4H-CSi, Mg–Mg complex (Mg_Si–Mg_Si), 4H polytype, charge -1, spin 3/2, on the hexagonal site of Si and the quasi-cubic site of Si, about C1 symmetry, nucleus: C with 2 Si at 1.80 Å and 2 Mg at 2.07 to 2.09 Å, with the most spin | HSE06 hybrid DFT | carbon-13 contact hyperfine coupling: 16.0 MHz | dipolar part of the ¹³C hyperfine interaction, (A∥ − A_iso)/2: 17.8 MHz | site spin magnetisation (Voronoi-cell integration): 0.642 electrons | site-projected net spin of s character (PAW sphere): 0.018 electrons | p-orbital spin population in the atom's PAW sphere: 0.341 electrons
diamond (C), substitutional Ga impurity (Ga_C), charge 0, spin 1/2, about C3v symmetry, nucleus: C with 4 C at 1.53 to 1.54 Å, 3.72 Å from the atom with the most spin, mean of 3 alike | r2SCAN on HSE06 geometries (remark: in a test radical the isotropic part was over 25% off the all-electron value) | carbon-13 contact hyperfine coupling: 3.61 MHz | dipolar part of the ¹³C hyperfine interaction, (A∥ − A_iso)/2: 1.54 MHz